Relaxed structures from a DFT study of Ta on Si's site at the perfect screw dislocation in Si (Fd-3m)

They can include metastable forms and reference structures, such as a clean host or a free molecule. Learned potentials proposed many of the starting structures, and made any amorphous part.

The defect in the dipole's cell (Si575Ta, charge -1), relaxed in r2SCAN:
576
Lattice="20.3435 -18.8596 1.9249 19.8426 18.8596 -1.9245 0 0 15.3992" pbc="T T T"
Si 28.892 9.803 -0.956
Si 13.279 8.984 -0.699
Si 26.663 9.048 -0.74
Si 13.275 6.625 -0.631
Si 15.505 9.774 -0.555
Si 24.414 13.002 -0.576
Si 17.762 5.874 -0.466
Si 24.441 5.916 -0.546
Si 19.982 6.679 -0.458
Si 19.974 9.036 -0.497
Si 22.197 9.839 -0.54
Si 15.505 12.131 -0.518
Si 22.19 12.198 -0.484
Si 17.723 12.932 -0.441
Si 17.789 3.52 -0.327
Si 17.703 15.288 -0.303
Si 19.913 16.102 -0.283
Si 13.566 -0.453 0.049
Si 26.753 -0.359 0.047
Si 15.73 0.364 -0.031
Si 39.04 0.383 0.017
Si 19.837 18.454 -0.033
Si 5.592 0.444 0.087
Si 32.447 0.226 0.231
Si 24.672 -3.495 0.388
Si 13.501 -2.813 0.361
Si 5.483 2.79 0.363
Si 34.476 3.454 0.409
Si 26.905 -2.696 0.524
Si 28.968 0.242 0.541
Si 11.316 -3.705 0.647
Si 32.24 2.618 0.577
Si 7.715 3.519 0.609
Si 11.305 -6.025 0.722
Si 7.71 5.897 0.7
Si 29.162 -6.608 0.814
Si 30.011 6.635 0.844
Si 30.014 9.001 0.919
Si 9.054 -6.696 1.045
Si 9.924 6.674 1.041
Si 9.925 9.043 0.956
Si 31.354 -5.761 1.137
Si 31.319 -3.337 1.143
Si 27.812 3.483 1.104
Si 27.79 5.855 1.095
Si 12.154 9.81 1.167
Si 25.55 9.836 1.226
Si 12.199 2.682 1.348
Si 14.405 5.85 1.338
Si 25.547 12.203 1.298
Si 6.761 -2.666 1.383
Si 16.631 6.644 1.433
Si 23.326 6.698 1.391
Si 16.626 9 1.385
Si 23.32 9.056 1.365
Si 18.847 9.803 1.428
Si 14.383 12.913 1.397
Si 4.544 -3.493 1.504
Si 33.59 -2.799 1.543
Si 25.579 2.756 1.497
Si 14.42 3.491 1.487
Si 21.104 5.899 1.473
Si 18.84 12.158 1.476
Si 21.058 12.964 1.466
Si 10.28 -0.55 1.607
Si 18.914 2.731 1.63
Si 21.127 3.542 1.602
Si 21.03 15.319 1.613
Si 23.346 -0.392 1.915
Si 2.187 0.414 1.914
Si 12.399 0.356 1.883
Si 18.985 0.381 1.895
Si 25.517 0.411 1.851
Si 33.648 -0.48 2.028
Si 16.777 -0.433 1.951
Si 6.671 -0.34 2.034
Si 35.81 0.377 1.986
Si 19.148 -16.125 2.195
Si 21.361 -15.308 2.211
Si 21.285 -3.544 2.202
Si 16.829 -2.787 2.184
Si 23.499 -2.731 2.246
Si 21.345 -12.951 2.338
Si 19.089 -6.704 2.338
Si 21.309 -5.897 2.345
Si 14.616 -3.594 2.291
Si 35.648 2.717 2.283
Si 4.356 3.576 2.29
Si 16.869 -12.232 2.385
Si 23.565 -12.144 2.41
Si 16.87 -9.871 2.429
Si 23.569 -9.785 2.439
Si 19.093 -9.062 2.383
Si 14.627 -5.951 2.422
Si 14.641 -13.039 2.482
Si 25.801 -6.616 2.509
Si 10.151 -2.775 2.515
Si 12.405 -9.106 2.627
Si 25.79 -8.972 2.574
Si 12.412 -6.754 2.633
Si 28.064 -3.478 2.578
Si 31.133 3.479 2.587
Si 28.039 -5.845 2.694
Si 8.808 2.872 2.656
Si 31.138 5.84 2.714
Si 8.705 0.565 2.934
Si 28.894 9.811 2.895
Si 7.934 -5.873 3.036
Si 28.792 0.477 2.962
Si 28.894 2.805 3.046
Si 11.054 5.861 3.035
Si 32.494 -6.684 3.066
Si 26.683 6.645 3.086
Si 13.27 9.017 3.145
Si 26.674 9.02 3.107
Si 7.944 -3.502 3.158
Si 30.285 -2.75 3.197
Si 11.057 3.492 3.179
Si 13.278 6.651 3.217
Si 24.446 5.911 3.305
Si 15.504 9.778 3.294
Si 22.194 9.832 3.305
Si 15.5 12.131 3.331
Si 24.41 12.992 3.261
Si 24.465 3.558 3.422
Si 17.755 5.865 3.38
Si 19.976 6.672 3.387
Si 19.971 9.029 3.35
Si 22.188 12.19 3.362
Si 17.719 12.935 3.411
Si 34.718 -3.596 3.458
Si 3.395 -2.722 3.488
Si 15.558 2.701 3.47
Si 22.248 2.759 3.543
Si 17.777 3.509 3.517
Si 36.931 -2.787 3.566
Si 17.697 15.29 3.552
Si 19.908 16.104 3.575
Si 3.233 -0.381 3.83
Si 20.093 -0.407 3.849
Si 26.733 -0.364 3.765
Si 15.601 0.357 3.826
Si 22.282 0.41 3.817
Si 13.376 -0.46 3.93
Si 36.928 -0.437 3.855
Si 5.399 0.436 3.905
Si 39.115 0.385 3.875
Si 19.847 18.453 3.867
Si 32.515 0.365 3.961
Si 22.488 -16.095 4.11
Si 17.95 -3.573 4.123
Si 20.162 -2.759 4.097
Si 18.025 -15.339 4.151
Si 24.636 -3.496 4.237
Si 13.486 -2.806 4.209
Si 30.411 -0.58 4.224
Si 5.467 2.795 4.216
Si 18.008 -12.985 4.287
Si 24.686 -12.929 4.338
Si 20.227 -12.179 4.273
Si 20.221 -9.823 4.311
Si 15.753 -6.732 4.334
Si 22.438 -6.66 4.296
Si 17.971 -5.928 4.256
Si 34.519 3.491 4.273
Si 13.527 -12.25 4.449
Si 15.752 -9.09 4.37
Si 22.443 -9.018 4.35
Si 24.66 -5.854 4.39
Si 26.857 -2.687 4.36
Si 32.298 2.692 4.419
Si 26.908 -12.144 4.506
Si 13.532 -9.896 4.508
Si 26.912 -9.788 4.516
Si 11.255 -3.532 4.461
Si 7.652 3.688 4.497
Si 11.263 -5.909 4.557
Si 7.666 6.007 4.569
Si 29.152 -6.677 4.684
Si 30.012 6.65 4.696
Si 29.141 -9.035 4.759
Si 9.928 9.03 4.817
Si 30.016 9.011 4.769
Si 9.049 -6.682 4.9
Si 9.919 6.672 4.892
Si 31.406 -6.016 5.009
Si 27.795 5.875 5.002
Si 31.421 -3.699 5.071
Si 27.794 3.507 5.07
Si 12.161 9.774 5.059
Si 25.541 9.842 5.057
Si 25.536 12.203 5.14
Si 6.771 -2.699 5.204
Si 12.208 2.654 5.226
Si 14.401 5.845 5.187
Si 23.32 6.699 5.236
Si 16.625 8.993 5.232
Si 23.317 9.055 5.211
Si 4.551 -3.509 5.343
Si 14.427 3.479 5.341
Si 21.099 5.901 5.319
Si 16.63 6.636 5.283
Si 18.848 9.8 5.276
Si 18.843 12.158 5.325
Si 14.387 12.902 5.255
Si 21.064 12.966 5.314
Si 33.604 -2.819 5.395
Si 25.568 2.777 5.362
Si 21.119 3.546 5.446
Si 8.683 0.534 5.458
Si 18.906 2.733 5.474
Si 21.038 15.324 5.461
Si 6.564 -0.374 5.74
Si 18.962 0.382 5.723
Si 25.634 0.432 5.669
Si 33.668 -0.467 5.78
Si 16.773 -0.434 5.755
Si 23.424 -0.379 5.758
Si 2.204 0.413 5.827
Si 35.832 0.356 5.815
Si 12.297 0.326 5.877
Si 19.16 -16.124 6.04
Si 16.823 -2.786 6.024
Si 21.372 -15.313 6.058
Si 14.613 -3.596 6.135
Si 21.284 -3.534 6.058
Si 23.498 -2.721 6.105
Si 35.672 2.698 6.13
Si 4.352 3.575 6.148
Si 21.353 -12.957 6.187
Si 16.882 -12.212 6.236
Si 19.098 -9.052 6.236
Si 19.091 -6.696 6.192
Si 21.31 -5.89 6.198
Si 14.66 -13.014 6.336
Si 23.571 -12.154 6.261
Si 16.876 -9.856 6.281
Si 23.565 -9.798 6.29
Si 14.629 -5.952 6.263
Si 25.792 -9.015 6.42
Si 12.406 -6.736 6.436
Si 25.786 -6.654 6.354
Si 28.006 -3.51 6.399
Si 8.815 2.758 6.366
Si 31.123 3.475 6.448
Si 12.404 -9.093 6.451
Si 28.012 -5.873 6.54
Si 10.162 -2.885 6.507
Si 31.134 5.844 6.56
Si 30.373 -0.599 6.695
Si 28.891 9.81 6.746
Si 10.263 -0.577 6.783
Si 7.919 -5.872 6.892
Si 30.258 -2.907 6.919
Si 11.038 5.853 6.885
Si 26.649 6.721 6.929
Si 32.508 -6.738 6.993
Si 7.915 -3.505 7.036
Si 28.896 2.759 7.006
Si 11.025 3.483 7.005
Si 13.278 8.978 7.013
Si 26.655 9.068 6.951
Si 13.274 6.62 7.074
Si 15.506 9.764 7.144
Si 24.416 12.998 7.114
Si 17.763 5.873 7.233
Si 24.434 5.925 7.155
Si 19.984 6.677 7.24
Si 19.975 9.033 7.201
Si 22.198 9.836 7.155
Si 15.505 12.117 7.181
Si 22.192 12.195 7.214
Si 34.717 -3.606 7.313
Si 3.412 -2.723 7.331
Si 15.578 2.71 7.329
Si 24.442 3.572 7.279
Si 17.721 12.928 7.261
Si 36.922 -2.793 7.426
Si 22.231 2.765 7.39
Si 17.792 3.519 7.373
Si 17.698 15.283 7.403
Si 19.907 16.1 7.421
Si 32.385 0.297 7.647
Si 22.265 0.412 7.633
Si 13.568 -0.451 7.75
Si 3.366 -0.379 7.702
Si 20.065 -0.405 7.683
Si 26.63 -0.383 7.685
Si 36.864 -0.447 7.728
Si 15.734 0.367 7.671
Si 39.053 0.379 7.739
Si 19.823 18.45 7.694
Si 5.591 0.441 7.794
Si 20.151 -2.755 7.947
Si 28.742 0.546 7.9
Si 22.483 -16.092 7.973
Si 18.038 -15.342 8.002
Si 17.94 -3.566 7.972
Si 18.012 -12.987 8.134
Si 20.229 -12.181 8.12
Si 22.436 -6.664 8.147
Si 17.965 -5.922 8.108
Si 24.636 -3.506 8.086
Si 13.504 -2.811 8.061
Si 5.48 2.787 8.067
Si 34.516 3.462 8.108
Si 24.687 -12.929 8.2
Si 20.222 -9.825 8.16
Si 15.75 -9.084 8.221
Si 22.442 -9.02 8.199
Si 15.745 -6.727 8.187
Si 24.657 -5.863 8.237
Si 26.855 -2.702 8.225
Si 32.299 2.633 8.233
Si 13.523 -12.233 8.298
Si 11.318 -3.702 8.347
Si 7.712 3.515 8.313
Si 26.902 -12.127 8.406
Si 13.522 -9.869 8.355
Si 26.906 -9.777 8.396
Si 11.306 -6.022 8.422
Si 7.707 5.891 8.406
Si 29.142 -6.672 8.534
Si 29.142 -9.033 8.614
Si 30.018 6.658 8.55
Si 30.023 9.02 8.623
Si 9.055 -6.69 8.746
Si 9.922 6.664 8.749
Si 9.923 9.03 8.672
Si 27.76 6.002 8.838
Si 31.366 -5.926 8.872
Si 31.356 -3.568 8.945
Si 27.744 3.684 8.882
Si 12.155 9.784 8.898
Si 25.544 9.851 8.923
Si 12.201 2.682 9.05
Si 14.406 5.851 9.044
Si 25.545 12.212 8.994
Si 6.763 -2.668 9.082
Si 16.633 6.643 9.134
Si 23.323 6.704 9.094
Si 16.627 8.998 9.087
Si 23.318 9.061 9.065
Si 18.849 9.801 9.128
Si 14.382 12.896 9.092
Si 4.546 -3.496 9.2
Si 33.582 -2.833 9.237
Si 25.562 2.795 9.204
Si 14.422 3.491 9.19
Si 21.103 5.9 9.175
Si 18.84 12.156 9.177
Si 21.059 12.962 9.164
Si 10.283 -0.548 9.306
Si 18.915 2.734 9.334
Si 21.127 3.544 9.308
Si 21.029 15.316 9.312
Si 25.487 0.441 9.527
Si 33.459 -0.499 9.586
Si 23.326 -0.378 9.608
Si 2.177 0.412 9.63
Si 12.402 0.357 9.584
Si 18.99 0.384 9.61
Si 16.781 -0.429 9.658
Si 6.675 -0.342 9.736
Si 35.676 0.338 9.66
Si 19.151 -16.127 9.899
Si 21.362 -15.309 9.915
Si 21.279 -3.538 9.904
Si 16.832 -2.784 9.887
Si 23.488 -2.719 9.948
Si 21.344 -12.953 10.041
Si 19.09 -6.701 10.04
Si 21.309 -5.892 10.048
Si 14.62 -3.589 9.993
Si 35.64 2.685 9.986
Si 4.353 3.577 9.994
Si 16.878 -12.224 10.083
Si 23.562 -12.147 10.113
Si 16.875 -9.865 10.129
Si 23.564 -9.789 10.142
Si 19.096 -9.058 10.085
Si 14.631 -5.945 10.123
Si 14.655 -13.033 10.174
Si 25.787 -6.626 10.209
Si 10.153 -2.773 10.215
Si 12.413 -9.094 10.327
Si 25.782 -8.98 10.276
Si 12.417 -6.744 10.333
Si 28.026 -3.497 10.265
Si 31.149 3.461 10.268
Si 28.02 -5.86 10.394
Si 28.779 0.568 10.362
Si 8.809 2.871 10.358
Si 31.156 5.83 10.404
Si 8.708 0.564 10.636
Si 28.895 9.821 10.601
Si 7.936 -5.87 10.737
Si 28.894 2.859 10.711
Si 11.056 5.859 10.742
Si 32.495 -6.72 10.827
Si 26.659 6.727 10.819
Si 26.66 9.077 10.824
Si 7.946 -3.501 10.858
Si 30.249 -2.812 10.86
Si 11.058 3.49 10.882
Si 13.28 6.647 10.928
Si 13.273 9.011 10.867
Si 24.442 5.928 11.013
Si 15.506 9.779 10.997
Si 22.194 9.833 11.007
Si 15.499 12.133 11.034
Si 24.411 12.991 10.964
Si 24.463 3.573 11.139
Si 17.756 5.867 11.083
Si 19.977 6.673 11.09
Si 19.972 9.029 11.051
Si 22.189 12.19 11.063
Si 17.718 12.936 11.109
Si 34.709 -3.619 11.153
Si 3.396 -2.725 11.186
Si 15.561 2.701 11.172
Si 17.779 3.511 11.221
Si 17.691 15.292 11.248
Si 36.91 -2.792 11.266
Si 22.251 2.765 11.253
Si 19.903 16.103 11.27
Si 26.779 -0.314 11.379
Si 3.239 -0.383 11.533
Si 15.603 0.358 11.53
Si 22.315 0.417 11.54
Si 19.826 18.454 11.548
Si 13.378 -0.458 11.632
Si 20.118 -0.4 11.563
Si 36.805 -0.444 11.558
Si 32.403 0.291 11.626
Si 5.403 0.437 11.606
Si 39.031 0.374 11.579
Si 30.22 -0.613 11.713
Si 22.485 -16.096 11.816
Si 17.956 -3.568 11.827
Si 20.169 -2.753 11.804
Si 18.017 -15.355 11.856
Si 24.652 -3.467 11.929
Si 13.489 -2.803 11.911
Si 5.47 2.797 11.917
Si 18.002 -12.996 11.987
Si 24.685 -12.927 12.041
Si 20.223 -12.181 11.975
Si 20.222 -9.822 12.013
Si 15.756 -6.729 12.036
Si 22.448 -6.649 11.998
Si 17.975 -5.924 11.959
Si 26.869 -2.628 12.047
Si 34.501 3.461 11.971
Si 13.537 -12.249 12.142
Si 15.756 -9.087 12.07
Si 22.446 -9.01 12.052
Si 24.671 -5.829 12.091
Si 32.277 2.627 12.108
Si 26.907 -12.139 12.209
Si 13.538 -9.894 12.206
Si 26.912 -9.781 12.219
Si 11.258 -3.527 12.161
Si 7.654 3.692 12.197
Si 11.266 -5.903 12.258
Si 7.67 6.013 12.269
Si 29.144 -6.658 12.39
Si 30.026 6.641 12.39
Si 29.138 -9.02 12.464
Si 9.929 9.044 12.517
Si 30.024 9.005 12.466
Si 9.052 -6.674 12.603
Si 9.921 6.683 12.592
Si 31.376 -5.948 12.73
Si 27.823 3.543 12.736
Si 27.799 5.901 12.687
Si 31.357 -3.614 12.828
Si 12.154 9.809 12.763
Si 25.536 9.856 12.781
Si 6.771 -2.698 12.903
Si 12.21 2.652 12.927
Si 14.405 5.839 12.89
Si 23.317 6.703 12.944
Si 16.627 8.999 12.935
Si 23.315 9.06 12.917
Si 25.533 12.213 12.853
Si 4.552 -3.51 13.042
Si 14.429 3.475 13.043
Si 21.098 5.902 13.023
Si 16.631 6.64 12.985
Si 18.85 9.803 12.977
Si 18.844 12.161 13.023
Si 14.384 12.915 12.955
Si 21.065 12.968 13.013
Si 33.586 -2.862 13.073
Si 25.605 2.793 13.06
Si 8.686 0.535 13.157
Si 18.908 2.734 13.178
Si 21.12 3.547 13.153
Si 21.039 15.325 13.156
Si 6.568 -0.373 13.439
Si 18.972 0.383 13.429
Si 25.764 0.454 13.37
Si 33.483 -0.553 13.523
Si 16.78 -0.434 13.457
Si 23.518 -0.359 13.47
Si 35.677 0.338 13.531
Si 2.191 0.414 13.516
Si 12.296 0.325 13.577
Si 19.146 -16.132 13.747
Si 16.825 -2.785 13.726
Si 21.363 -15.315 13.761
Si 14.615 -3.595 13.836
Si 21.305 -3.523 13.76
Si 23.526 -2.706 13.809
Si 35.634 2.683 13.841
Si 4.355 3.581 13.846
Si 21.353 -12.955 13.889
Si 16.871 -12.226 13.935
Si 19.096 -9.053 13.937
Si 19.096 -6.694 13.893
Si 21.318 -5.882 13.899
Si 14.648 -13.034 14.034
Si 23.575 -12.139 13.962
Si 16.874 -9.864 13.981
Si 23.582 -9.776 13.99
Si 14.631 -5.95 13.963
Si 12.408 -9.093 14.148
Si 25.812 -8.968 14.117
Si 12.408 -6.735 14.135
Si 25.83 -6.59 14.053
Si 28.123 -3.337 14.064
Ta 30.606 0.424 14.091
Si 8.818 2.76 14.063
Si 31.136 3.455 14.121
Si 28.058 -5.746 14.229
Si 10.161 -2.884 14.208
Si 31.141 5.833 14.262
Si 30.308 -2.295 14.5
Si 10.263 -0.577 14.484
Si 28.962 2.531 14.518
Si 7.918 -5.869 14.595
Si 11.039 5.856 14.581
Si 26.663 6.694 14.635
Si 32.491 -6.688 14.699
Si 7.914 -3.502 14.736
Si 11.026 3.486 14.703
Si 34.712 -3.595 15.011
Si 3.413 -2.723 15.029
Si 15.577 2.707 15.029
Si 24.459 3.562 14.978
Si 36.919 -2.789 15.122
Si 22.244 2.762 15.091
Si 22.303 0.41 15.33
Si 3.367 -0.378 15.388
Si 20.091 -0.405 15.38
Si 36.845 -0.439 15.395
Si 20.159 -2.755 15.645
Si 22.485 -16.09 15.671
Si 18.012 -15.358 15.704
Si 17.945 -3.565 15.671
Si 17.999 -13 15.835
Si 20.221 -12.186 15.819
Si 22.446 -6.659 15.844
Si 17.965 -5.923 15.806
Si 24.693 -12.919 15.897
Si 20.222 -9.828 15.858
Si 15.748 -9.088 15.92
Si 22.445 -9.016 15.898
Si 15.745 -6.729 15.886
Si 24.672 -5.851 15.936
Si 13.525 -12.242 15.996
Si 26.908 -12.107 16.102
Si 13.52 -9.875 16.053
Si 26.92 -9.751 16.09
Si 29.153 -8.985 16.303
